Simulation summary

DFT (PBE) gives Ni2Co2SiGe (No. 6) a density of states N(E) averaged over approximately E_F ± 0.4 eV of 0.741 states/eV per atom, a spin polarisation of the electronic states near the Fermi level of -22.80 % and a maximum local spin moment of 0.594 Bohr magnetons. revPBE gives neutral V_Rh (9-fold site) in Rh-Al compound Rh2Al5 (No. 194) (supercell of 28 atoms) a density of states N(E) averaged over approximately E_F ± 0.4 eV of 0.220 states/eV per atom. DFT (LDA) predicts that Ta_V in MgCu2-type V2Zr (1/16 substitution) (remark: doubtful) has a density of states N(E) averaged over approximately E_F ± 0.4 eV of 1.755 states/eV per atom. DFT (r2SCAN) predicts that Pb substituting for Al in Li2AgAl (F-43m) (1 in 8) has a density of states N(E) averaged over approximately E_F ± 0.4 eV of 0.309 states/eV per atom. DFT (PBEsol) gives neutral V_Pt in AuCu3-type Pt3Y (supercell of 32 atoms) a density of states N(E) averaged over approximately E_F ± 0.4 eV of 0.568 states/eV per atom. DFT (r2SCAN) predicts that neutral N_C in Ti3Hf2CN4 (No. 160) (supercell of 40 atoms) has a density of states N(E) averaged over approximately E_F ± 0.4 eV of 0.353 states/eV per atom. TPSS predicts that neutral V_Al (next to 8 Al and 4 Ta) in Ti-Ta-Al compound TiTaAl6 (No. 123) (supercell of 32 atoms) has a density of states N(E) averaged over approximately E_F ± 0.4 eV of 0.433 states/eV per atom. DFT (PBEsol) predicts that B1 niobium carbide has a density of states N(E) averaged over approximately E_F ± 0.4 eV of 0.374 states/eV per atom. SCAN predicts that the Cu-Al compound Cu3Al5 (No. 25) has a density of states N(E) averaged over approximately E_F ± 0.4 eV of 0.313 states/eV per atom. PW91 gives IrCoNiAl3 (P4mm) a density of states N(E) averaged over approximately E_F ± 0.4 eV of 0.389 states/eV per atom, a spin polarisation of the electronic states near the Fermi level of 11.16 % and a maximum local spin moment of 0.478 Bohr magnetons. rev-vdW-DF2 gives W substituting for Ti in Zr2TiN3 (P-3m1) (1 in 4) a density of states N(E) averaged over approximately E_F ± 0.4 eV of 0.368 states/eV per atom. PW91 predicts that Cu3Au-type PbPt3 has a density of states N(E) averaged over approximately E_F ± 0.4 eV of 0.309 states/eV per atom.